Computed values

Sn₂Al₃Y₃ (space group #63) was studied in r2SCAN, where its permittivity at 633 nm (ε1) equals 2.7 and its permittivity at 633 nm (ε2) equals 20.
Within r2SCAN, CrMoWTa (space group #216) is found to have a permittivity at 633 nm (ε1) of 3.7 and a permittivity at 633 nm (ε2) of 25.
Pt₂IrB₂ (space group #12) was studied in r2SCAN, where its permittivity at 633 nm (ε1) equals 0.69 and its permittivity at 633 nm (ε2) equals 19.
Within r2SCAN, In₂Au₆Pd (space group #12) is found to have a permittivity at 633 nm (ε1) of -12 and a permittivity at 633 nm (ε2) of 11.
IrNiCrMo (space group #47) was studied in r2SCAN, where its permittivity at 633 nm (ε1) equals 0.71 and its permittivity at 633 nm (ε2) equals 47.
Zr2MoGa (space group P4/mmm) was studied in r2SCAN, where its permittivity at 633 nm (ε1) equals 11 and its permittivity at 633 nm (ε2) equals 21.
Within r2SCAN, Ga₄RuNi₃Y₂ (space group #115) is found to have a permittivity at 633 nm (ε1) of -7.6 and a permittivity at 633 nm (ε2) of 17.
Within r2SCAN, orthorhombic Cu₂GeSe₃ (space group #44) is found to have a permittivity at 633 nm (ε1) of 6.2 and a permittivity at 633 nm (ε2) of 5.4.
Within r2SCAN, BiPd₂Mg (space group #123) is found to have a permittivity at 633 nm (ε1) of -8.9 and a permittivity at 633 nm (ε2) of 22.
Within r2SCAN, Pt₂LaCaP₂ (space group #164) is found to have a permittivity at 633 nm (ε1) of -0.02 and a permittivity at 633 nm (ε2) of 7.0.
Within r2SCAN, Ru2Pt3 (space group R-3m) is found to have a permittivity at 633 nm (ε1) of -36 and a permittivity at 633 nm (ε2) of 31.
Within r2SCAN, Zn₂RhSc₆ (space group #71) is found to have a permittivity at 633 nm (ε1) of -3.1 and a permittivity at 633 nm (ε2) of 22.
Sr2AgGa5 (space group Cmcm) was studied in r2SCAN, where its permittivity at 633 nm (ε1) equals -1.7 and its permittivity at 633 nm (ε2) equals 22.
Within r2SCAN, PdPtSn2 (space group P21/m) is found to have a permittivity at 633 nm (ε1) of -11 and a permittivity at 633 nm (ε2) of 17.
Within r2SCAN, Zn₅Au₁₂Ca₂ (space group #166) is found to have a permittivity at 633 nm (ε1) of -17 and a permittivity at 633 nm (ε2) of 9.6.
Al₃Y₃Ge₂ (space group #63) was studied in r2SCAN, where its permittivity at 633 nm (ε1) equals 5.0 and its permittivity at 633 nm (ε2) equals 23.
Ga₄Ir₂RhBa (space group #166) was studied in r2SCAN, where its permittivity at 633 nm (ε1) equals 2.4 and its permittivity at 633 nm (ε2) equals 16.
Au₂F (space group #5) was studied in r2SCAN, where its permittivity at 633 nm (ε1) equals 2.0 and its permittivity at 633 nm (ε2) equals 4.9.
SrCaIr2Si2 (space group P4mm) was studied in r2SCAN, where its permittivity at 633 nm (ε1) equals 1.1 and its permittivity at 633 nm (ε2) equals 13.
In₃Au₆Ca₂ (space group #65) was studied in r2SCAN, where its permittivity at 633 nm (ε1) equals -18 and its permittivity at 633 nm (ε2) equals 14.
Within r²SCAN+rVV10, In₂CaSb₂ (space group #166) is found to have a permittivity at 633 nm (ε1) of 19 and a permittivity at 633 nm (ε2) of 9.6.
Sn₅Ba (space group #71) was studied in r2SCAN, where its permittivity at 633 nm (ε1) equals -16 and its permittivity at 633 nm (ε2) equals 21.
NbW4Ir5 (space group P4/mmm) was studied in r2SCAN, where its permittivity at 633 nm (ε1) equals 7.6 and its permittivity at 633 nm (ε2) equals 30.
Ni₂Nb₃Si (space group #227) was studied in r2SCAN, where its permittivity at 633 nm (ε1) equals 0.35 and its permittivity at 633 nm (ε2) equals 23.
Within r2SCAN, AuAg₃Pd₂ (space group #164) is found to have a permittivity at 633 nm (ε1) of -12 and a permittivity at 633 nm (ε2) of 16.
ScCaB₄ (space group #191) was studied in r2SCAN, where its permittivity at 633 nm (ε1) equals 4.4 and its permittivity at 633 nm (ε2) equals 7.4.
Mg8Ir2Ag (space group C2/m) was studied in r2SCAN, where its permittivity at 633 nm (ε1) equals -5.8 and its permittivity at 633 nm (ε2) equals 21.
InSr (space group #51) was studied in r2SCAN, where its permittivity at 633 nm (ε1) equals -2.5 and its permittivity at 633 nm (ε2) equals 15.
Within r2SCAN, Ni₉Cr₂Ti (space group #123) is found to have a permittivity at 633 nm (ε1) of 1.5 and a permittivity at 633 nm (ε2) of 43.
CsCl-type ZnZr was studied in r2SCAN, where its permittivity at 633 nm (ε1) equals 8.7 and its permittivity at 633 nm (ε2) equals 30.
Within r2SCAN, SnPtNb₆ (space group #200) is found to have a permittivity at 633 nm (ε1) of -6.8 and a permittivity at 633 nm (ε2) of 35.
SnLa₂Se (space group #63) was studied in r²SCAN+rVV10, where its permittivity at 633 nm (ε1) equals 1.5 and its permittivity at 633 nm (ε2) equals 9.7.